Computed values

At the LDA + Kubo-Greenwood on PBEsol geometries level, randomly distributed Ru_Al substitutional defects in tetragonal Ru2Al3 (I4/mmm, tetragonal) (6.0 per 100 lattice sites, or 10% of the Al sites, begun with parallel moments, atoms at rest, averaged over directions) (remark: over 15% unsure, as the sampled cells differ) shows a residual resistivity ρ_↑ of the spin channel parallel to the initial magnetic moments of 360 μΩ-cm and a ρ0↓ (↓ = spin antiparallel to the starting moments) of 360 μΩ-cm.
At the PBEsol + Kubo-Greenwood level, amorphous Co65Ti35 (a-Co65Ti35) (melt-quenched, begun with parallel moments, atoms at rest) (remark: this method missed its lab check on glasses; a learned potential made the glass) shows a ρ0 of the parallel-spin channel alone, relative to the starting moments of 310 μΩ-cm and a channel-resolved ρ0, spin antiparallel to the initial moments of 290 μΩ-cm.